DFT results

Crystal & Symmetry & Case & Method & DOS near EF (about ±0.2 eV) [states/eV per atom] & Elastic strain energy [meV atom⁻¹] & Average in-plane stress (tensile positive) [GPa] \\
\hline
V4Ni & No. 12 & -3% equibiaxial strain in (001) & r2SCAN+rVV10 & 1.228 & 17.85 & -5.706 \\